Simulation summary

With r²SCAN ΔSCF on r²SCAN+rVV10 geometries, we obtain for a C atom (bonded to 3 H and C) of intact adsorbed EtOH on bare Mo(110) slab (surface coverage 0.89 nm⁻²) a C 1s binding energy (referenced to the Fermi level, calibrated to one measured line) of 285.65 eV.

With HSE06 ΔSCF on r²SCAN+rVV10 geometries, we obtain for a C atom (bonded to 2 H, N and C; one of 3 alike) of intact adsorbed NEt3 on hydroxylated monoclinic HfO2(-111) surface (2.3 terminal OH/nm², 2.3 bridging OH/nm²) (surface coverage 0.76 nm⁻²) (remark: its lab check passed, but had no case like this) a C 1s binding energy (referenced to the vacuum level of the adsorbate-free surface, calibrated to one measured line) of 290.63 eV.

Calculations on a C atom (bonded to H and 2 C; one of 5 alike) of intact adsorbed aniline on OH-terminated m-ZrO2(-111) (4.5 bridging OH nm⁻²) (surface coverage 0.75 nm⁻²) with r²SCAN ΔSCF on r²SCAN+rVV10 geometries (remark: its lab check passed, but had no case like this; a bond of the surface opens) yield a C 1s binding energy (referenced to the vacuum level of the adsorbate-free surface, calibrated to one measured line) of 289.31 eV.

With RPBE ΔSCF on r²SCAN+rVV10 geometries, we obtain for a C atom (bonded to 2 H, C and S) of intact adsorbed BuSH on (2×2) phase of fcc-site O on Ir(111) at 1/4 ML coverage (surface coverage 0.98 nm⁻²) (remark: its lab check passed, but had no case like this) a C 1s binding energy (referenced to the Fermi level, calibrated to one measured line) of 284.72 eV.

With PBEsol ΔSCF on r²SCAN+rVV10 geometries, we obtain for a C atom (in C4H10AlO4; bonded to 3 H and C; one of 2 alike) of the adsorbed product of the step O-AlMe(OiPr)* + O3 → O-AlMe(OCMe2-OOOH)* (earlier: AlMe2(OiPr) monomer binds at O-H and loses Me as CH4) on α-cristobalite SiO2(101) surface with 4.9 single silanol groups per nm² (surface coverage 0.61 nm⁻²) (remark: its lab check passed, but had no case like this; the product may have lower forms) a C 1s binding energy (referenced to the vacuum level of the adsorbate-free surface, calibrated to one measured line) of 290.32 eV.

Calculations on a C atom (in C2H6N; bonded to 3 H and N; one of 4 alike) of the adsorbed product of the step Ti(NMe2)3* → Ti(NMe2)2* + NMe2* (earlier: Ti(NMe2)4 dissociates at its bond to NMe2) on bare Ru(0001) (coverage 0.99 per nm²) with PBEsol ΔSCF on r²SCAN+rVV10 geometries (remark: its lab check passed, but had no case like this; the product may have lower forms) yield a C 1s binding energy (referenced to the Fermi level, calibrated to one measured line) of 285.30 eV.

Calculations on a C atom (in CH3; bonded to 3 H, and to In of the surface) of reacted (3-dimethylaminopropyl)dimethylindium (split into C6H15InN (on O) and CH3 (on In)) on bare amorphous InGaZnO4 substrate (surface coverage 0.86 nm⁻²) with HSE06 ΔSCF on r²SCAN+rVV10 geometries (remark: its lab check passed, but had no case like this; one small patch, and a learned potential made the glass; other products may be lower) yield a C 1s binding energy (referenced to the vacuum level of the adsorbate-free surface, calibrated to one measured line) of 289.60 eV.

With PBEsol ΔSCF on r²SCAN+rVV10 geometries, we obtain for a C atom (in C2H5; bonded to 2 H and C, and to 2 Ru of the surface; one of 2 alike) of reacted GaEt3 (split into C2H5Ga (on Al and Ru) and 2 × C2H5 (on Ru)) on bare (110) face of RuAl (surface coverage 1.00 nm⁻²) (remark: its lab check passed, but had no case like this; other products may be lower) a C 1s binding energy (referenced to the Fermi level, calibrated to one measured line) of 284.90 eV.

Calculations on a C atom (bonded to 2 O and C) of intact adsorbed tBuCOOH on amorphous Al2O3 with 7.2 OH per nm² (coverage 0.90 per nm²) with HSE06 ΔSCF on r²SCAN+rVV10 geometries (remark: one small patch, and a learned potential made the glass; the surface is metastable, as it has a lower form; less sure, as electrons probably drifted into a level that the hole pulls down) yield a C 1s binding energy (referenced to the vacuum level of the adsorbate-free surface, calibrated to one measured line) of 295.06 eV.

Calculations on a C atom (in C13H17HfO; bonded to H, 2 C and Hf; one of 8 alike) of the adsorbed product of the step N-H* + Hf(MeCp)2Me(OMe) → N-Hf(MeCp)2(OMe)* + CH4 on β-Si3N4 (0001) with surface densities of 6.0 nm⁻² for NH2 and 6.0 nm⁻² for NH (surface coverage 0.67 nm⁻²) with HSE06 ΔSCF on r²SCAN+rVV10 geometries (remark: its lab check passed, but had no case like this; the product may have lower forms) yield a C 1s binding energy (referenced to the vacuum level of the adsorbate-free surface, calibrated to one measured line) of 288.84 eV.

Calculations on a C atom (bonded to H and 2 C; the highest in binding energy of 3 such; one of 3 alike) of gaseous triphenylbismuth (BiPh3) (isolated-molecule calculation) with RPBE ΔSCF on r²SCAN+rVV10 geometries (remark: its lab check passed, but lacked some of these elements) yield a C 1s BE (vs. E_vac, one-point calibration to experiment) of 289.79 eV and a C 1s BE shift from C with 4 bonded H neighbors in CH4 vapor of -1.05 eV.

With r²SCAN ΔSCF on r²SCAN+rVV10 geometries, we obtain for a C atom (in C5H5Co; bonded to H, 2 C and Co; one of 5 alike) of the adsorbed product of the step Si-H* + CoCp2 → Si-Co(C5H5)* + CpH on 2×1-reconstructed Si(100) slab with both atoms of every dimer singly H-terminated (surface coverage 0.85 nm⁻²) (remark: its lab check passed, but had no case like this; the product may have lower forms; less sure, as electrons probably drifted into a level that the hole pulls down) a C 1s binding energy (referenced to the vacuum level of the adsorbate-free surface, calibrated to one measured line) of 289.40 eV.

Calculations on a C atom (bonded to 3 H and N; one of 2 alike) of intact adsorbed HNMe2 on bare (100) face of TiN (surface coverage 0.86 nm⁻²) with r²SCAN ΔSCF on r²SCAN+rVV10 geometries (remark: its lab check passed, but had no case like this; the hole is probably overscreened in this small cell) yield a C 1s binding energy (referenced to the Fermi level, calibrated to one measured line) of 287.18 eV.

Calculations on a C atom (bonded to H, 2 N and Y; one of 3 alike) of gaseous tris(N,N'-diisopropylformamidinato)yttrium (Y(iPr-fmd)3) (isolated-molecule calculation) with RPBE ΔSCF on r²SCAN+rVV10 geometries (remark: its lab check passed, but lacked some of these elements) yield a C 1s BE (vs. E_vac, one-point calibration to experiment) of 291.18 eV and a C 1s BE shift from C with 4 bonded H neighbors in CH4 vapor of 0.34 eV.

Calculations on a C atom (bonded to 2 O and C) of gaseous acetic acid (AcOH) (isolated molecule) with r²SCAN ΔSCF on r²SCAN+rVV10 geometries yield a C 1s BE (vs. E_vac, one-point calibration to experiment) of 295.26 eV, a C 1s BE shift from C with 4 bonded H neighbors in CH4 vapor of 4.42 eV, a C 1s binding-energy shift excluding final-state relaxation, relative to C coordinated to 4 H in gaseous CH4 of 4.39 eV and a C 1s core-level shift minus its initial-state part, relative to C bonded to 4 H in gas-phase CH4 of 0.03 eV.